First-principles data

Task: estimate the a search for hops corrected in HSE06 (with a learned potential, which alone relaxed some or all structures) result for CdTiO3 [Pnma, No. 62] (ion: O, by: vacancy, directions: 1).
Answer: Em(V_O) along the lowest-barrier path (HSE06) 0.38 eV

Q: What does a search for hops corrected in HSE06 (with a learned potential, which alone relaxed some or all structures) give for Sr3Fe2MoO9 [C2/m]?
A: The Em(V_O) along the lowest-barrier path (HSE06) is 1.05 eV.

Q: What does a search for hops corrected in HSE06 (with a learned potential, which alone relaxed some or all structures) give for ZnGa2O4 spinel (remark: here with no correction for the supercell's size)?
A: The Em(V_O) along the lowest-barrier path (HSE06) is 1.26 eV.

Task: estimate the HSE06 (on a learned potential's structures, which DFT didn't relax again where its forces were small, with any size correction from that potential's own relaxations, and in HSE06's lattice) result for Mg7Zn3Ni5O15 [Imm2, No. 44] (remark: here with no correction for the supercell's size).
Answer: Em(V_O) along the lowest-barrier path (HSE06) 1.66 eV

Task: estimate the a search for hops corrected in HSE06 (with a learned potential, which alone relaxed some or all structures) result for cubic Ba2YTaO6 (ion: O, by: vacancy, directions: 1).
Answer: Em(V_O) along the lowest-barrier path (HSE06) 1.03 eV

Task: estimate the HSE06 (on a learned potential's structures, which DFT didn't relax again where its forces were small, with any size correction from that potential's own relaxations, and in HSE06's lattice) result for AlCrO3 [R-3, No. 148] (ion: O, by: vacancy, directions: 1) (remark: here with no correction for the supercell's size).
Answer: Em(V_O) along the lowest-barrier path (HSE06) 1.67 eV

Q: What does HSE06 (on a learned potential's structures, which DFT didn't relax again where its forces were small, with any size correction from that potential's own relaxations, and in HSE06's lattice) give for Lu2TiO5 [Pnma, No. 62] (ion: O, by: vacancy, directions: 1) (remark: here with no correction for the supercell's size)?
A: The Em(V_O) along the lowest-barrier path (HSE06) is 0.25 eV.

Q: What does HSE06 (on a learned potential's structures, which DFT didn't relax again where its forces were small, with any size correction from that potential's own relaxations, and in HSE06's lattice) give for MgTa2O6 [I4_1/amd, No. 141] (ion: O, by: vacancy, directions: 1) (remark: here with no correction for the supercell's size)?
A: The Em(V_O) along the lowest-barrier path (HSE06) is 0.42 eV.

Task: estimate the a search for hops corrected in HSE06 (with a learned potential, which alone relaxed some or all structures) result for SrLaHfTaO7 [Imma, No. 74] (ion: O, by: vacancy, directions: 1) (remark: here with no correction for the supercell's size).
Answer: Em(V_O) along the lowest-barrier path (HSE06) 0.97 eV

Q: What does HSE06 (on a learned potential's structures, which DFT didn't relax again where its forces were small, with any size correction from that potential's own relaxations, and in HSE06's lattice) give for Ca2Ta2O7 [Fd-3m, No. 227] (ion: O, by: vacancy, directions: 1)?
A: The Em(V_O) along the lowest-barrier path (HSE06) is 3.02 eV.

Q: What does a search for hops corrected in HSE06 (with a learned potential, which alone relaxed some or all structures) give for SrIr2O6 [P-31m, No. 162]?
A: The Em(V_O) along the lowest-barrier path (HSE06) is 1.32 eV.

Q: What does a search for hops corrected in HSE06 (with a learned potential, which alone relaxed some or all structures) give for orthorhombic NaTaO3 [Pnma, No. 62] (ion: O, by: vacancy, directions: 1) (remark: here with no correction for the supercell's size)?
A: The Em(V_O) along the lowest-barrier path (HSE06) is 0.51 eV.

Task: estimate the a search for hops corrected in HSE06 (with a learned potential, which alone relaxed some or all structures) result for monoclinic ZrO2 [P2_1/c, No. 14] (remark: here with no correction for the supercell's size).
Answer: Em(V_O) along the lowest-barrier path (HSE06) 0.88 eV

Task: estimate the HSE06 (on a learned potential's structures, which DFT didn't relax again where its forces were small, with any size correction from that potential's own relaxations, and in HSE06's lattice) result for LiMnScWO6 [R3, No. 146] (ion: O, by: vacancy, directions: 1) (remark: here with no correction for the supercell's size).
Answer: Em(V_O) along the lowest-barrier path (HSE06) 0.97 eV

Task: estimate the a search for hops corrected in HSE06 (with a learned potential, which alone relaxed some or all structures) result for In2SiO5 [C2/c, No. 15] (ion: O, by: vacancy, directions: 1) (remark: here with no correction for the supercell's size).
Answer: Em(V_O) along the lowest-barrier path (HSE06) 0.76 eV

Task: estimate the a search for hops corrected in HSE06 (with a learned potential, which alone relaxed some or all structures) result for MoO3 [I23, No. 197] (ion: O, by: vacancy, directions: 1).
Answer: Em(V_O) along the lowest-barrier path (HSE06) 0.21 eV